Simulation summary

rev-vdW-DF2 run on adsorbed acac layer on Al/Rh-terminated RhAl(110), 1.01 nm² cell, acac: acetylacetonate finished: electron work function at a surface coverage of 1.0 nm⁻² = 3.92 eV, mean atoms-in-molecules (Bader) net charge per adsorbate at 1.0 per square nanometre = -0.97 e, electron work function at a surface coverage of 2.0 nm⁻² = 3.48 eV, mean atoms-in-molecules (Bader) net charge per adsorbate at 2.0 per square nanometre = -1.07 e, electron work function at a surface coverage of 3.0 nm⁻² = 2.93 eV, mean atoms-in-molecules (Bader) net charge per adsorbate at 3.0 per square nanometre = -1.03 e
LAK on r²SCAN geometries run on a-InGaZnO4 (low density, 5.24 g/cc), O atom (bonded to 3 In and 1 Ga; 2.50 Å from the defect) at interstitial H (charge -1; as H on metal; nearest metals Ga at 1.6 Å, Zn at 2.4 Å, Zn at 2.4 Å, Zn at 2.8 Å and In at 3.0 Å) (remark: such values missed their lab check; a learned potential made the glass; usually not the lowest form at this charge) finished: oxygen-17 quadrupolar coupling C_Q = -1.36 MHz
rev-vdW-DF2 run on decomposition of adsorbed Co(acac)2 to adsorbed Co(CH3C(O)CHC(CH2)O)(acac) and adsorbed atomic hydrogen on Co(0001), acac: acetylacetonate (remark: this method puts whole depositions too far uphill) finished: reaction energy E_rxn, non-interacting separate adsorbates = -0.37 eV
r²SCAN+rVV10//rev-vdW-DF2 run on surface reaction Al(N(CH3)2)Cl2(ads) → AlCl2(ads) + N(CH3)2(ads) on Al-terminated γ-TiAl(110) (remark: the same calculation in rev-vdW-DF2 missed its lab check; the slab's lower magnetic state isn't used) finished: intrinsic activation energy of the surface step, from the adsorbed reactant = 1.03 eV, transition-state energy referenced to the vapour-phase reactant = -1.58 eV
ωB97M-V/C-PCM//B3LYP-D4 run on acid hydrolysis of the Si–N bond in the silicon nitride cluster model Si(NH2)3-NHSi(NH2)3 by H3O⁺ in aqueous solution, 1 M etchant, 3 more waters treated explicitly, associative channel, distinct from the lowest-lying path found (remark: this method missed its lab check; ωB97M-V's Si-N barriers are far below those from measured etch rates) finished: ΔG‡ at 25 °C (maximum rise in G from the reactants or any prior minimum) = 70.1 kJ/mol
HSE06 on r²SCAN geometries run on amorphous In-Zn oxide (In:Zn = 1:1), Zn atom (bonded to 4 O; 3.63 Å from the defect) at an O vacancy (charge +2; the missing O was bonded to 2 In and 2 Zn; nearest metals Zn at 2.3 Å, In at 2.5 Å, In at 2.7 Å, Zn at 3.1 Å and Zn at 3.2 Å) (remark: such values missed their lab check; a learned potential made the glass) finished: ⁶⁷Zn quadrupole coupling C_Q (eQV_zz/h) = -22.3 MHz
PBE0-D3(BJ)//ωB97X-D3(BJ) run on gaseous Ir(NMe2), name: (dimethylamido)iridium (remark: not checked against measurements; a ground state's spin is unsure) finished: adiabatic IE = 7.24 eV
HSE06 (partly with r²SCAN force constants) + T-matrix and Boltzmann transport run on diamond-cubic Ge [#227], B_Ge defect, 1E20 defects/cc, defect charge -1, free-carrier scattering off (remark: the same calculation in r2SCAN missed its lab check on dopants that give free carriers; from a small supercell, whose images affect the defect strongly) finished: mode-averaged phonon-defect scattering rate at ν = 0.5 THz = 0.0097 ns⁻¹, mode-averaged phonon-defect scattering rate at ν = 1 THz = 0.17 ns⁻¹, mode-averaged phonon-defect scattering rate at ν = 1.5 THz = 1.1 ns⁻¹, mode-averaged phonon-defect scattering rate at ν = 2 THz = 9.0 ns⁻¹, mode-averaged phonon-defect scattering rate at ν = 3 THz = 61 ns⁻¹, mode-averaged phonon-defect scattering rate at ν = 4 THz = 92 ns⁻¹
DD-PBE0 on r²SCAN+rVV10 geometries run on 8-formula-unit SrZrO3 perovskite supercell with 2 Ba substituted for Sr, space group P21/m, single quasi-random configuration, relaxed stress-free cell (remark: not checked against measurements) finished: computed energy band gap = 5.5 eV
LAK on r²SCAN geometries run on In2O3 in the amorphous state, In atom (bonded to 5 O; to 6 O without the defect; 2.74 Å from the defect) at interstitial H (charge -1; as a hydroxyl; nearest metals In at 2.6 Å, In at 2.7 Å, In at 2.7 Å, In at 3.2 Å and In at 3.2 Å) (remark: such values missed their lab check, which had only other elements; a learned potential made the glass; it may ionize in a larger cell; metals trap two of the electrons, and in HSE06 such forms are almost never as stable as charge +1; includes a lasting rearrangement of the glass) finished: ¹¹⁵In quadrupolar coupling constant C_Q = -266 MHz
DFT (LDA) run on wurtzite ZnO with Mg on 33.3% of the cation sites, stress-free, one quasi-random Zn32Mg16O48 cell, uniform polarization reversal through the layered hexagonal structure (remark: the same calculation in r2SCAN+rVV10 missed its lab check; real films switch at far lower fields) finished: intrinsic Ec from the steepest slope of the path (forward) = 13.1 MV/cm, intrinsic coercive field from the maximum slope of the switching path, backward = 12.8 MV/cm
HSE06 ΔSCF on r²SCAN+rVV10 geometries run on silanol-terminated SiO2 (α-cristobalite, (101) face) with 4.9 single ≡Si–OH sites per nm², Cl atom (bonded to Nb; Cl-Nb 2.36 Å; one of 4 alike) of intact adsorbed NbCl5, surface coverage 0.61 nm⁻² (remark: not checked against measurements) finished: Cl 2p3/2 core-level binding energy shift ΔEB referenced to Cl in the 2.27 Å Cl–Nb bond of the free NbCl5 molecule = -1.44 eV
optB88-vdW//rev-vdW-DF2 run on reaction Al(Me-amd)* → Al* + Me-amd* on Ir(111), Me-amd: N,N'-dimethylacetamidinate (remark: the same calculation in rev-vdW-DF2 missed its lab check) finished: intrinsic activation energy of the surface step, from the adsorbed reactant = 0.85 eV
harmonic transition-state theory on rev-vdW-DF2 run on elementary step Mo(C6H6)2* → Mo(C6H6)* + C6H6* over Mo(110) in the presence of 4.6 preadsorbed NH species per nm², A = 1.75 nm² (remark: this method missed its lab check on clean surfaces' barriers; any barrier to entering the layer is left out; the saddle is mainly another motion than the bond's breaking; may be too fast, as any rise to the separated fragments isn't counted) finished: log10 of the reactive uptake coefficient at 300 °C, excluding site blocking by the layer = -0.5
rev-vdW-DF2//r²SCAN+rVV10 run on otherwise clean Si(001)-(2×1) with rebonded SB step edges, reaction Br* + H* → HBr(g) (recombinative desorption) at two neighbouring rebonded atoms at a step's foot (Si-Br and Si-H), surface supercell of 4.73 nm² (remark: not checked against measurements; a structure isn't fully relaxed; other bonds change too; the steps were kept buckled, though a level form with spins is lower in some methods) finished: ΔE_rxn (separated products) = 2.90 eV
DFT-r2SCAN run on amorphous In-Ga-Zn-O (In:Ga:Zn = 5:1:6), O atom (bonded to 2 In and 2 Zn; 2.75 Å from the defect) at interstitial H (charge -1; as a hydroxyl; nearest metals In at 2.6 Å, In at 2.7 Å, In at 2.7 Å, Zn at 2.8 Å and Ga at 2.9 Å) (remark: not checked against measurements; a learned potential made the glass; metals trap two of the electrons, and in HSE06 such forms are almost never as stable as charge +1; includes a lasting rearrangement of the glass; without the cell's charged background, about 0.2 eV higher per unit of positive charge; with the core hole its sign may differ) finished: initial-state ΔBE(O 1s) vs. the O mean in the defect-free film = 0.21 eV, ΔEB(O 1s, initial state) with respect to the same site in the defect-free cell = 0.13 eV
DFT (LDA) run on wurtzite-structure GaN containing 4.17 at.% calcium and 2.08 at.% niobium relative to total cations, fully relaxed, single Ga45Ca2NbN48 SQS (remark: not checked against measurements) finished: stiffened longitudinal acoustic velocity along c = 7.77 km/s
ωB97M-V run on the gas-phase reaction Hf(MeCp)2Me(OMe) + NH3 → Hf(MeCp)2Me(NH2) + MeOH (remark: not checked against measurements; the barrier from the reactants' complex may be much higher) finished: one-step activation enthalpy at 298 K relative to the separated reactants = 74.3 kJ/mol, GTS − ΣG(separated reactants) at 298 K and 1 bar, one step = 127 kJ/mol, GTS − ΣG(separated reactants) at 500 K and 1 bar, one step = 163 kJ/mol, GTS − ΣG(separated reactants) at 700 K and 1 bar, one step = 198 kJ/mol, entropy of activation at 298 K and 1 bar (elementary step, from separated reactants) = -177 J/(mol K)
r²SCAN+rVV10 run on bare AlN (10-10) substrate, N atom (in C2H6N; bonded to 2 C, and to Al of the surface) of reacted SiH(NMe2)3 (split into C4H13N2Si (on Al and N) and C2H6N (on Al)), surface coverage 1.08 nm⁻² (remark: other products may be lower) finished: bond length d(N-C) = 1.45 Å, N–Al bond length to the surface = 1.85 Å, height above the topmost non-hydrogen atom of the adsorbate-free surface = 1.9 Å
transition-state theory on rev-vdW-DF2//r²SCAN+rVV10 run on β-Si3N4(0001) surface with 6.0 NH2/nm² and 6.0 NH/nm², reaction N-H* + Hf(MeCp)2Me(OMe) → N-Hf(MeCp)2(OMe)* + CH4 (first ligand exchange), surface supercell of 1.50 nm² (remark: r2SCAN+rVV10 missed its lab check on barriers) finished: log10(k/s⁻¹) from the adsorbed state at 100 °C = -7.4, log10(k/s⁻¹) from the adsorbed state at 200 °C = -3.2, log10(k/s⁻¹) from the adsorbed state at 300 °C = -0.5, log10(k/s⁻¹) from the adsorbed state at 400 °C = 1.4
ωB97M-V/SMD//B3LYP-D4 run on second transition state in the aqueous oxidation of the Ge-Si bond of GeH-Si at a corner of a ten-atom cage cut from silicon and capped with H, as on a (111) face, with Si elsewhere (a cluster model of SiGe) by HO2⁻, 3 further explicit waters, etchant at 1 mol/L, multistep oxidation; at this point: Ge-O forms, Ge-Si breaks and O-O breaks finished: Wiberg index of the scissile Ge–Si bond to the leaving group = 0.33, IAO atomic charge at the Ge centre = -0.29 e, charge of the departing Si atom in the intrinsic atomic orbital basis = 0.74 e, bond order (Wiberg) of the nascent Ge–O bond = 0.15
r²SCAN+rVV10 run on monolayer phosphorene (free-standing) containing Si_P (remark: such values missed their lab check) finished: charge-state transition level (0/-) referenced to the VBM = 0.77 eV, charge-state transition level (0/-) under the CBM = 0.26 eV, CTL (0/-1) w.r.t. vacuum = -4.42 eV
DFT-r2SCAN run on NiRhP [P-62m], r2SCAN structure finished: (ρ₀λ)_a, constant mean free path = 18.1 ×10⁻¹⁶ Ω m², ρ₀λ product along c (constant mean free path approximation) = 18.4 ×10⁻¹⁶ Ω m², ρλ (constant λ, from direction-averaged σ) = 18.2 ×10⁻¹⁶ Ω m²
rev-vdW-DF2 run on the reaction chd* → cyclo[CH2CHCHCHCHCH]* + H* on Mo/N-terminated β-Mo2N(001), chd: 1,3-cyclohexadiene (remark: not checked against measurements) finished: reaction energy E_rxn, non-interacting separate adsorbates = -0.24 eV
optB88-vdW//rev-vdW-DF2 run on SiCl2OC(CH3)(CHC(CH3)(O)) adsorbed on Ni/Si-terminated NiSi(010) (axes b < a < c) (remark: the same calculation in rev-vdW-DF2 missed its lab check) finished: formation energy against CH4(g), H2O(g), SiH4(g), HCl(g) and H2(g) = 0.14 eV
transition-state theory on r²SCAN-D4//PBE0-D3(BJ) run on gas-phase reaction Ir(Me-amd)(chd) + H2 → IrH(chd) + HMe-amd, Me-amd: N,N'-dimethylacetamidinato, chd: 1,3-cyclohexadiene (remark: not checked against measurements; the saddle lies below the separated products; oxidative addition wasn't searched) finished: log10 of the rate per molecule in s⁻¹ at a co-reactant partial pressure of 100 Pa and 200 °C = -5.0, log10 of the rate per molecule in s⁻¹ at a co-reactant partial pressure of 100 Pa and 300 °C = -2.2, log10 of the rate per molecule in s⁻¹ at a co-reactant partial pressure of 100 Pa and 400 °C = -0.3
HSE06 on r²SCAN geometries run on amorphous In-Ga-Zn-O (In:Ga:Zn = 4:2:3), Zn atom (neighbours O at 1.94, 1.96 and 2.24 Å; H at 1.61 Å; nearest metal Zn at 2.57 Å; 1.61 Å from the defect) at interstitial H (charge -1; as H on metal; nearest metals Zn at 1.6 Å, Zn at 2.0 Å, Ga at 2.5 Å, In at 3.2 Å and In at 3.2 Å) (remark: such values missed their lab check; a learned potential made the glass; usually not the lowest form at this charge) finished: ⁶⁷Zn quadrupole coupling C_Q (eQV_zz/h) = 34.3 MHz, EFG tensor asymmetry = 0.67
optB88-vdW//rev-vdW-DF2 run on the reaction AlH(CH3)Cl* → Al(CH3)Cl* + H* on Al-terminated Al3Ta(110) (remark: this method puts whole depositions too far uphill) finished: reaction energy E_rxn, non-interacting separate adsorbates = 0.66 eV
RPBE//r²SCAN+rVV10 run on CoCl2(s) [R-3m], etch reaction CoCl2(s) + CH3OH(g) → CoCl(OCH3)(g) + HCl(g) (remark: only r2SCAN+rVV10 has a lab check's verdict) finished: overall reaction energy per removed atom = 1.37 eV
r²SCAN+rVV10//rev-vdW-DF2 run on CHNH adsorbed on the Co/Si-terminated CoSi(100) surface (remark: the same calculation in rev-vdW-DF2 missed its lab check; the slab's lower magnetic state isn't used) finished: energy of formation from CH4(g), NH3(g) and H2(g) = 1.31 eV
B2GP-PLYP-D3(BJ)//ωB97X-D3(BJ) run on gas-phase ion-pair formation e⁻ + ZnEt(NEtMe) → Zn(NEtMe)⁻ + C2H5⁺ + e⁻ (remark: not checked against measurements) finished: minimum energy thermochemically required for the reaction at 0 K = 9.72 eV
DFT (LDA) run on orthorhombic antipolar Hf0.5Zr0.5O2 (space group No. 61, Pbca) containing magnesium on 3.12% of its cation sites and charge-balancing oxygen vacancies on 1.56% of its O sites, epitaxially strained to the (001) plane of the polar phase at -1% biaxial strain, in its own lowest-energy orientation, single Zr16Hf15MgO63 SQS (remark: not checked against measurements) finished: computed energy band gap (counting any defect levels) = 3.8 eV